Calculated properties

When Mg8 Sc3 (R-3m, #166) is calculated with r²SCAN+rVV10, for the best-conducting or the mean polarisation, the energy of the lowest plasmon for the best-conducting or the mean polarisation is 11.44 eV.
We ran PBEsol, for the best-conducting or the mean polarisation on La3Au2N (Cmcm) (wavelength: 633, thickness: 10) (remark: above a zero of ε1 at 2.43 eV that is too damped to count) and found that its energy of the lowest plasmon for the best-conducting or the mean polarisation is 11.05 eV.
We ran r²SCAN, for the best-conducting or the mean polarisation on Ta2 W1 (I4/mmm, #139) (remark: above a zero of ε1 at 1.71 eV that is too damped to count) and found that its energy of the lowest plasmon for the best-conducting or the mean polarisation is 23.47 eV.
When Te3 Y4 Zn1 (Cmcm, #63) (wavelength: 633, thickness: 10) is calculated with r²SCAN+rVV10, for the best-conducting or the mean polarisation (remark: above a zero of ε1 at 2.15 eV that is too damped to count), the energy of the lowest plasmon for the best-conducting or the mean polarisation is 15.37 eV.
We ran r²SCAN+rVV10, for the best-conducting or the mean polarisation on La1 Sr1 Te2 (R-3m, #166) (remark: above a zero of ε1 at 1.31 eV that is too damped to count) and found that its energy of the lowest plasmon for the best-conducting or the mean polarisation is 10.20 eV.
When Pt3 Te2 (Cmcm, #63) is calculated with r²SCAN, for the best-conducting or the mean polarisation (remark: above a zero of ε1 at 3.21 eV that is too damped to count), the energy of the lowest plasmon for the best-conducting or the mean polarisation is 19.71 eV.
We ran PBEsol, for the best-conducting or the mean polarisation on Bi1 Mg3 Pd4 (R-3m, #166) (wavelength: 633, thickness: 10) (remark: above a zero of ε1 at 11.26 eV that is too damped to count) and found that its energy of the lowest plasmon for the best-conducting or the mean polarisation is 14.07 eV.
We ran r²SCAN, for the best-conducting or the mean polarisation on Cu3 La4 Sb8 (I-42m, #121) (remark: above a zero of ε1 at 1.78 eV that is too damped to count) and found that its energy of the lowest plasmon for the best-conducting or the mean polarisation is 14.68 eV.
We ran r²SCAN, for the best-conducting or the mean polarisation on Ba2 Bi3 (Immm, #71) (remark: above a zero of ε1 at 1.35 eV that is too damped to count) and found that its energy of the lowest plasmon for the best-conducting or the mean polarisation is 9.56 eV.
We ran r²SCAN, for the best-conducting or the mean polarisation on Sb1 Sc2 Te1 (R-3m, #166) (remark: above a zero of ε1 at 1.06 eV that is too damped to count) and found that its energy of the lowest plasmon for the best-conducting or the mean polarisation is 16.10 eV.
When Ge1 Hf2 (I4/mcm, #140) is calculated with r²SCAN, for the best-conducting or the mean polarisation (remark: above a zero of ε1 at 2.13 eV that is too damped to count), the energy of the lowest plasmon for the best-conducting or the mean polarisation is 17.31 eV.
We ran r²SCAN+rVV10, for the best-conducting or the mean polarisation on Chevrel-phase NdMo6S8 (wavelength: 633, thickness: 10) (remark: above a zero of ε1 at 0.53 eV that is too damped to count) and found that its energy of the lowest plasmon for the best-conducting or the mean polarisation is 20.50 eV.
When Sc11 Se12 (Cmmm, #65) is calculated with r²SCAN, for the best-conducting or the mean polarisation, the energy of the lowest plasmon for the best-conducting or the mean polarisation is 2.14 eV.
When Nb2 S8 Ta1 W1 (Imm2, #44) is calculated with r²SCAN, for the best-conducting or the mean polarisation, the energy of the lowest plasmon for the best-conducting or the mean polarisation is 1.02 eV.
We ran r²SCAN, for the best-conducting or the mean polarisation on PdZn3 (I4/mmm) and found that its energy of the lowest plasmon for the best-conducting or the mean polarisation is 13.57 eV.
When In2 Sc2 Se1 (R-3m, #166) (wavelength: 633, thickness: 10) is calculated with PBEsol, for the best-conducting or the mean polarisation (remark: above a zero of ε1 at 5.50 eV that is too damped to count), the energy of the lowest plasmon for the best-conducting or the mean polarisation is 13.58 eV.
We ran r²SCAN+rVV10, for the best-conducting or the mean polarisation on Sc2 Si1 (Pnma, #62) (remark: above a zero of ε1 at 0.58 eV that is too damped to count) and found that its energy of the lowest plasmon for the best-conducting or the mean polarisation is 15.16 eV.
We ran r²SCAN, for the best-conducting or the mean polarisation on Cu5 La5 Ni2 (C2/m, #12) and found that its energy of the lowest plasmon for the best-conducting or the mean polarisation is 11.25 eV.
We ran r²SCAN, for the best-conducting or the mean polarisation on Ga1 In1 Pt2 (Pmmn, #59) (wavelength: 920, thickness: 10) (remark: above a zero of ε1 at 9.46 eV that is too damped to count) and found that its energy of the lowest plasmon for the best-conducting or the mean polarisation is 13.17 eV.
When Ca3RhC4 (C2/m) is calculated with r²SCAN, for the best-conducting or the mean polarisation (remark: above a zero of ε1 at 0.99 eV that is too damped to count), the energy of the lowest plasmon for the best-conducting or the mean polarisation is 11.29 eV.
When Ge1 Hf2 Si1 (Amm2, #38) is calculated with r²SCAN, for the best-conducting or the mean polarisation (remark: above a zero of ε1 at 1.57 eV that is too damped to count), the energy of the lowest plasmon for the best-conducting or the mean polarisation is 18.92 eV.
We ran PBEsol, for the best-conducting or the mean polarisation on Zr5In4 (P63/mcm) (wavelength: 1550, thickness: 10) (remark: above a zero of ε1 at 1.08 eV that is too damped to count) and found that its energy of the lowest plasmon for the best-conducting or the mean polarisation is 13.59 eV.
We ran r²SCAN+rVV10, for the best-conducting or the mean polarisation on Pd8 Se1 (I4/mmm, #139) (remark: above a zero of ε1 at 0.72 eV that is too damped to count) and found that its energy of the lowest plasmon for the best-conducting or the mean polarisation is 23.65 eV.
We ran r²SCAN, for the best-conducting or the mean polarisation on Ti4SiC2 (Cmcm) (wavelength: 633, thickness: 10) (remark: above a zero of ε1 at 0.71 eV that is too damped to count) and found that its energy of the lowest plasmon for the best-conducting or the mean polarisation is 18.34 eV.
We ran r²SCAN, for the best-conducting or the mean polarisation on Hf4 N1 (Cmce, #64) (remark: above a zero of ε1 at 0.34 eV that is too damped to count) and found that its energy of the lowest plasmon for the best-conducting or the mean polarisation is 16.67 eV.
When Cu1 In1 Pr1 (P-62m, #189) is calculated with r²SCAN+rVV10, for the best-conducting or the mean polarisation (remark: above a zero of ε1 at 1.28 eV that is too damped to count), the energy of the lowest plasmon for the best-conducting or the mean polarisation is 12.58 eV.
We ran r²SCAN, for the best-conducting or the mean polarisation on C3 Ta2 Zr1 (Immm, #71) (remark: above a zero of ε1 at 2.21 eV that is too damped to count) and found that its energy of the lowest plasmon for the best-conducting or the mean polarisation is 22.52 eV.
When Ge4 Pd4 Tm3 (Immm, #71) is calculated with r²SCAN, for the best-conducting or the mean polarisation (remark: above a zero of ε1 at 0.99 eV that is too damped to count), the energy of the lowest plasmon for the best-conducting or the mean polarisation is 15.75 eV.
We ran r²SCAN, for the best-conducting or the mean polarisation on Fe2Co3Ga (P-3m1) (remark: above a zero of ε1 at 1.07 eV that is too damped to count) and found that its energy of the lowest plasmon for the best-conducting or the mean polarisation is 16.02 eV.
When TaRu6Al5 (Cmmm) is calculated with r²SCAN, for the best-conducting or the mean polarisation (remark: above a zero of ε1 at 1.64 eV that is too damped to count), the energy of the lowest plasmon for the best-conducting or the mean polarisation is 23.16 eV.
When FeCo5 (Cmmm) is calculated with r²SCAN, for the best-conducting or the mean polarisation, the energy of the lowest plasmon for the best-conducting or the mean polarisation is 12.06 eV.
We ran r²SCAN, for the best-conducting or the mean polarisation on Ni8AlSi2 (Immm) (remark: above a zero of ε1 at 3.28 eV that is too damped to count) and found that its energy of the lowest plasmon for the best-conducting or the mean polarisation is 18.86 eV.